Within r2SCAN, the point defect Ge_Ga (site 2 of 5) in Ga5AlAsSb5 (space group #156) (1 in 15) is found to have a substitution energy of 1.10 eV.

Within vdW-DF2, Na substituting for Ca in CaRh2Ge2 (space group I4/mmm) (1 in 5) is found to have a substitution energy of 1.10 eV.

The point defect In_Al in Ga4AlAsSb4 (space group #160) (1 in 4) was studied in LDA (remark: doubtful: it includes the strain energy of another functional's geometry), where its substitution energy equals 0.35 eV.

Within vdW-DF, Te substituting for Se (site 3 of 3) in Nb2W2S5Se3 (space group P1) (1 in 6) (remark: doubtful: it includes the strain energy of another functional's geometry) is found to have a substitution energy of 0.83 eV.

Within optB88-vdW, the point defect Se_O in K2H6PbO6 (space group #148) (1 in 24) (remark: doubtful: it includes the strain energy of another functional's geometry) is found to have a substitution energy of 3.12 eV.

The point defect Br_Se (site 2 of 5) in Hf5S3Se5Te2 (space group #156) (1 in 15) was studied in TM (remark: doubtful: it includes the strain energy of another functional's geometry), where its substitution energy equals -0.04 eV.

The point defect Pb_In (site 1 of 2) in Sr9In3O2 (space group #147) (1 in 9) was studied in WC (remark: doubtful: it includes the strain energy of another functional's geometry), where its substitution energy equals -0.82 eV.

Within vdW-DF2, S substituting for N in Ba4N2FBr (space group R-3m) (1 in 8) (remark: doubtful: it includes the strain energy of another functional's geometry) is found to have a substitution energy of -2.14 eV.

Mg substituting for In (site 1 of 3) in In7Te10 (space group R32) (1 in 14) was studied in MACE-MPA-0 (machine-learned potential), where its substitution energy equals -0.49 eV.

The point defect Sb_Te (next to 4 Hg) in Hg2ZnTe3 (space group #119) (1 in 15) was studied in PBEsol, where its substitution energy equals 0.95 eV.

The point defect Si_Ga in Au2Ga2Sn (space group #194) (1 in 12) was studied in BLYP (remark: doubtful: it includes the strain energy of another functional's geometry), where its substitution energy equals 0.56 eV.

Within MACE-MPA-0 (machine-learned potential), the point defect Sb_Zn (site 2 of 6) in MgZn6Se5Te2 (space group #160) (1 in 18) is found to have a substitution energy of 1.89 eV.

Within HSE06, the point defect Zn_Al (site 2 of 3) in La2Ir3CuAl4 (space group #21) (1 in 12) is found to have a substitution energy of 0.96 eV.

Within r2SCAN+SOC, the point defect Sr_La in LaIrPdAs2 (space group #129) (1 in 8) (remark: doubtful: it includes the strain energy of another functional's geometry) is found to have a substitution energy of 1.13 eV.

Within SOGGA, the point defect P_N (site 1 of 4) in GaAl2N3 (space group #12) (1 in 18) (remark: doubtful: it includes the strain energy of another functional's geometry) is found to have a substitution energy of 5.04 eV.

Within r2SCAN+SOC, Mo substituting for Nb (site 1 of 2) in Hf2Nb3C5 (space group C2/m) (1 in 9) (remark: doubtful: it includes the strain energy of another functional's geometry) is found to have a substitution energy of 1.40 eV.

Within vdW-DF-C09, the point defect La_Ba in Ba3Mg4Zn4 (space group #121) (1 in 9) (remark: doubtful: it includes the strain energy of another functional's geometry) is found to have a substitution energy of -0.14 eV.

Within r2SCAN+D4+SOC, Ga substituting for In in Ag5In (space group R32) (1 in 4) (remark: doubtful: it includes the strain energy of another functional's geometry) is found to have a substitution energy of 0.27 eV.

Within mBEEF, the point defect Bi_Cr in Fr2CrSe2 (space group #72) (1 in 6) (remark: doubtful: it includes the strain energy of another functional's geometry) is found to have a substitution energy of 1.26 eV.

Y substituting for La (7-fold site) in La3AuS6 (space group P-1) (1 in 9) was studied in r2SCAN+rVV10 (remark: doubtful: it includes the strain energy of another functional's geometry), where its substitution energy equals 0.31 eV.

The point defect Y_Ba in Ba2Pt4Ga3Sb (space group #21) (1 in 6) was studied in r2SCAN+D3(BJ)-ATM, where its substitution energy equals -0.18 eV.

The point defect Sn_Ga (site 1 of 5) in InGa5P2As4 (space group #25) (1 in 10) was studied in PBEsol (remark: doubtful), where its substitution energy equals 1.36 eV.

The point defect Cd_Ni in trirutile NiTa2O6 (1 in 4) was studied in r2SCAN, where its substitution energy equals 0.04 eV.

Within HSE06, the point defect Hg_Zn in Cs4CdZnPb2 (space group #12) (1 in 4) is found to have a substitution energy of -0.42 eV.